Computed values

PBEsol ΔSCF on r2SCAN+rVV10 geometries predicts that an O atom (in HMgO; bonded to H and Mg, and to Zn of the surface) of the adsorbed product of the step O-Mg(C5H5)* + H2O → O-Mg(OH)* + CpH (earlier: MgCp2 binds at O-H and loses Cp as CpH) on a-InGaZnO$_4$ (6.9 OH/nm²) (coverage 0.86 per nm²) (remark: not checked against measurements; one small patch, and a learned potential made the glass; the surface is metastable, as it has a lower form; the product may have lower forms) has a core-level O 1s binding-energy shift (relative to O bonded to 2 H in gaseous H2O) of -3.80 eV. r2SCAN on r2SCAN+rVV10 geometries predicts that a suspended 6-cation-layer-thick TiO$_2$ membrane cut parallel to the (001) plane of anatase (I41/amd) (2×2 cell, with 8 H2O taken up on each face per 57 Å² cell) (remark: not checked against measurements; some molecules are loosely bound and turn easily; sensitive to the arrangement of H) has a magnitude of the difference between its faces' vacuum levels of 0.00 eV. rev-vdW-DF2 gives CH$_2$C* on Mo(111) (remark: this method missed its lab check) a formation energy (against CH4(g) and H2(g)) of 1.37 eV. transition-state theory on r2SCAN+rVV10 predicts that the reaction HfI4 → HfI3* + I* at a full inhibitor layer of butanal (bound by butanal → C4H7O* + ½ H2; 3.8 per nm²) on bare (0001) face of ruthenium (1.57 nm² cell, gas at 10 Pa) (remark: not checked against measurements; from a constrained structure, not a true saddle; the inhibitors move aside, over an unknown barrier; the rate leaves out the wait in a deeper state, so may be far too fast; the top may be a constrained point on the way into the layer; with estimated vibrations) has a Arrhenius activation energy of the reaction from the adsorbed state (250 °C) of 0.35 eV, a log10 of the prefactor of the reaction from the adsorbed state in s⁻¹ (250 °C) of 12.1, a log10 of the rate constant of the reaction from the adsorbed state in s⁻¹ (250 °C) of 8.7, a log10 of the reverse rate constant in s⁻¹ (250 °C) of -10.5 and a log10 of the reaction probability per collision (250 °C) of -4.2. a collision-limit estimate on CCSD(T)//PBE0-D3(BJ) with Lindemann falloff predicts that the gas-phase reaction Ir(acac)(cod) → Ir(acac) + cod (acac: acetylacetonate, cod: 1,5-cyclooctadiene) (remark: not checked against measurements) has a log10 of an upper bound on the rate constant in s⁻¹ (300 °C, in 100 Pa of N2) of -24.3. r2SCAN+rVV10 predicts that the reaction 1/2 F2(g) → F(surface) on initially bare InP(110), after adsorbing 20.4 F per nm² (1.47 nm² cell) (remark: this method missed its lab check on metals; a rebuilt layer, which a real surface needn't reach) has a mean reaction energy (from zero up to this coverage) of -3.49 eV and a mean reaction energy (from 16.3 per nm² up to this coverage) of -3.47 eV. HISS predicts that an N dangling bond (backed by three Ga) with O in place of the N near the interface of Al2SiO5 on GaN(0001) (1.2 Å into the GaN from interface 2, the N face, (000-1), of GaN against Al2SiO5) (remark: one site in one model; not checked against measurements) has a passivation reaction energy (negative if exothermic) exchanging atoms with O2 molecules and N2 molecules (Fermi level at mid-gap of GaN) of -4.26 eV. harmonic transition-state theory on RPBE//rev-vdW-DF2 predicts that the reaction Ti(CH3CH(CH3)O)(CH3C(CH3)O)* → Ti(CH3CH(CH3)O)* + CH3C(CH3)O* on Al-terminated Al3Ti(110) (remark: the program warned about an electronic state; the saddle has no imaginary mode on a rigid slab) has a log10 of the forward rate constant in s⁻¹ (200 °C) of -0.8, a log10 of the forward rate constant in s⁻¹ (300 °C) of 1.6 and a log10 of the forward rate constant in s⁻¹ (400 °C) of 3.3. transition-state theory on r2SCAN+rVV10 predicts that the reaction Si-CH3 + HF → Si-F + CH4 of one molecule with one Si-CH3 bond in Si$_{22}$C$_{22}$O$_{33}$H$_{66}$ model of organosilicate glass (SiCOH) with a methyl-to-silicon ratio of 1 (at one 1.85 Å bond picked for a low product, with the attacked Si bonded to 3 O and 1 C, and the leaving C to 3 H and 1 Si at angles of 110°, 110° and 113° to the bond) (remark: not checked against measurements; the glass is a bond-switching model; may be several orders of magnitude too high; no tunnelling or back reaction) has a log10 of the rate constant in s⁻¹ (once the molecule is beside the bond, 25 °C) of -17.6 and a log10 of the rate per bond in s⁻¹ (in equilibrium with the gas at 1 bar, 25 °C) of -19.3. hybrid DFT (HSE06) predicts that Sn on Hf's site next to interstitial H in monoclinic HfO2 (space group P21/c) (charge 0, spin 1/2, about C1 symmetry, nucleus: O with 3 Hf at 2.12 to 2.22 Å and 1 Sn at 2.34 Å, 2.34 Å from the atom with the most spin) (remark: this charge is never the stable one) has an isotropic ¹⁷O hyperfine coupling a of -49.3 MHz, an axial ¹⁷O hyperfine coupling b (A∥ = a + 2b) of -8.18 MHz, a quadrupole coupling eQVzz/h of ¹⁷O of -0.73 MHz, a field-gradient asymmetry η of 0.78, a net spin on the atom (in its Voronoi cell) of 0.064 electrons and a net s spin on the atom (in its PAW sphere) of 0.006 electrons. B2GP-PLYP-D3(BJ)//ωB97X-D3(BJ) predicts that gaseous SiH3(NH2) (name: aminosilane) (remark: not checked against measurements) has a vertical ionization energy of 9.99 eV and an adiabatic ionization energy of 9.44 eV. DFT (r2SCAN) gives H in an interstitial position (H$_{i}$) in fluorite-type CoSi$_2$ (space group Fm-3m, No. 225) (in the lowest form on its migration path) (remark: not checked against measurements) a relaxation volume of 2.4 Å³.